Computed values

We ran r2SCAN+rVV10 on (Li, Hf)-codoped w-GaN with Li on 8.33% and Hf on 16.7% of cation sites (unstressed, one Ga36Hf8Li4N48 SQS, uniform polarity inversion across the flat-layer hexagonal state) (remark: not checked against measurements) and found that its switching barrier is 263.4 meV per formula unit, its energy of the reversed state relative to the start, with the dopants left in place is 2.6 meV per formula unit and its spontaneous polarization (half the charge switched along c) is 123.7 μC/cm².